DFT results

formula	space group	case	functional	substitutional energy [eV]
intermetallic AuAg₄Ga	Amm2	Sn-on-Ga substitution (Sn(Ga)), on 1 of 6 sublattice sites	r²SCAN	0.26